Computed values

crystal, space group, expt., theory, result
rutile-type ZrO₂, -, "ZrO2 (baddeleyite, P21/c): shear modulus = 97 GPa; ZrO2 (phase not stated): Young's modulus = 210 GPa (approximate)", DFT-PBEsol, modulus of rigidity (Hill average) 94.86 GPa; modulus of elasticity (Hill average) 247.6 GPa; elastic constant C11 255.3 GPa; elastic constant C12 183.6 GPa; elastic constant C13 150.8 GPa; elastic constant C33 461.1 GPa
rock-salt NaH, -, -, DFT (LDA), modulus of rigidity (Hill average) 22.97 GPa; modulus of elasticity (Hill average) 53.95 GPa; elastic constant C11 55.81 GPa; elastic constant C12 13.49 GPa; elastic constant C44 24.27 GPa; maximum zone-centre phonon frequency ω_max of the modelled cell 870.8 cm⁻¹
tetragonal Ag₂Rh, "I4/mmm, tetragonal", -, PET-OMat-S (machine-learned potential), modulus of rigidity (Hill average) 41.35 GPa; modulus of elasticity (Hill average) 111.6 GPa; elastic constant C11 197.8 GPa; elastic constant C12 85.08 GPa; elastic constant C13 100.4 GPa; elastic constant C33 152.5 GPa
tetragonal LuGeTe, "P4/nmm, tetragonal", -, PET-MAD-S 1.6 (machine-learned potential), modulus of rigidity (Hill average) 42.87 GPa; modulus of elasticity (Hill average) 103.1 GPa; elastic constant C11 124.3 GPa; elastic constant C12 31.30 GPa; elastic constant C13 36.73 GPa; elastic constant C33 74.42 GPa
orthorhombic ordered RbAuSe₀.₇₅S₀.₂₅, "Imm2, orthorhombic", -, PET-OMAD-S (machine-learned potential), modulus of rigidity (Hill average) 6.11 GPa; modulus of elasticity (Hill average) 16.03 GPa; maximum zone-centre phonon frequency ω_max of the modelled cell 325.2 cm⁻¹; ΔH_mix relative to RbAuS (Cmcm) and RbAuSe (Cmcm) 1.052 meV per atom; ν_VRH 0.311; isotropic aggregate VP 1.897 km s⁻¹
orthorhombic Zn₃Sc₆Cd₂Mg, "Cmmm, orthorhombic", -, PET-MAD-S 1.6 (machine-learned potential), modulus of rigidity (Hill average) 38.52 GPa; modulus of elasticity (Hill average) 97.32 GPa; maximum zone-centre phonon frequency ω_max of the modelled cell 263.7 cm⁻¹; ΔH_mix relative to MgSc₂Zn (P4/mmm) and CdSc₂Zn (P4/mmm) -5.665 meV per atom; ν_VRH 0.263; isotropic aggregate VP 4.966 km s⁻¹
monoclinic Sn₂TeSe₅S, "Cm, monoclinic", -, rVV10, modulus of rigidity (Hill average) 15.02 GPa; modulus of elasticity (Hill average) 38.97 GPa; maximum zone-centre phonon frequency ω_max of the modelled cell 251.2 cm⁻¹; ΔH_mix relative to Sn₂TeS₆ (P3̄1m) and Sn₂TeSe₆ (P3̄1m) 1.724 meV per atom; ν_VRH 0.298
tetragonal TlNb₂, "I4/mmm, tetragonal", -, SevenNet-0 (machine-learned potential), modulus of rigidity (Hill average) 27.41 GPa; modulus of elasticity (Hill average) 75.90 GPa; elastic constant C11 134.5 GPa; elastic constant C12 117.7 GPa; elastic constant C13 98.13 GPa; elastic constant C33 111.8 GPa
tetragonal Ga₂Ru, "P4/mmm, tetragonal", -, PET-OMat-S (machine-learned potential), modulus of rigidity (Hill average) 63.58 GPa; modulus of elasticity (Hill average) 161.7 GPa; maximum zone-centre phonon frequency ω_max of the modelled cell 304.4 cm⁻¹; ν_VRH 0.272; isotropic aggregate VP 5.127 km s⁻¹; vt (polycrystal) 2.870 km s⁻¹
CrFe2Rh, I4/mmm, -, MACE-MPA-0 (machine-learned potential), modulus of rigidity (Hill average) 85.90 GPa; modulus of elasticity (Hill average) 216.3 GPa; elastic constant C11 216.0 GPa; elastic constant C12 102.3 GPa; elastic constant C13 121.5 GPa; elastic constant C33 224.5 GPa
rhombohedral ordered Cd₀.₆Hg₀.₄S₀.₂Te₀.₈, "R3m, rhombohedral", -, PET-OMAD-S+D3(BJ) (machine-learned potential), modulus of rigidity (Hill average) 12.24 GPa; modulus of elasticity (Hill average) 33.86 GPa; elastic constant C11 69.24 GPa; elastic constant C12 39.04 GPa; elastic constant C13 35.76 GPa; elastic constant C33 73.19 GPa
hexagonal RuZrC, "P6̄2m, hexagonal", -, PET-OMAD-S (machine-learned potential), modulus of rigidity (Hill average) 145.9 GPa; modulus of elasticity (Hill average) 367.5 GPa; elastic constant C11 442.2 GPa; elastic constant C12 143.5 GPa; elastic constant C13 175.8 GPa; elastic constant C33 412.4 GPa
AuAlS2, Pccm, -, PET-OMat-S+D3(BJ) (machine-learned potential), modulus of rigidity (Hill average) 16.46 GPa; modulus of elasticity (Hill average) 41.40 GPa; relative energy E_rel (reference: R3̄m structure) 79.97 meV per atom; ν_VRH 0.258
tetragonal In₂Ir₂Sr, "I4/mmm, tetragonal", -, PET-OMat-S (machine-learned potential), modulus of rigidity (Hill average) 24.44 GPa; modulus of elasticity (Hill average) 67.56 GPa; elastic constant C11 135.1 GPa; elastic constant C12 53.22 GPa; elastic constant C13 88.18 GPa; elastic constant C33 152.5 GPa
trigonal In₆P₄AsSb, "P3m1, trigonal", -, PET-OMAD-S (machine-learned potential), modulus of rigidity (Hill average) 25.33 GPa; modulus of elasticity (Hill average) 66.03 GPa; elastic constant C11 89.01 GPa; elastic constant C12 41.73 GPa; elastic constant C13 33.31 GPa; elastic constant C33 110.0 GPa
CuAuSn, R-3m, -, PET-MAD-S 1.6 (machine-learned potential), modulus of rigidity (Hill average) 18.16 GPa; modulus of elasticity (Hill average) 51.13 GPa; elastic constant C11 132.6 GPa; elastic constant C12 76.85 GPa; elastic constant C13 69.80 GPa; elastic constant C33 130.7 GPa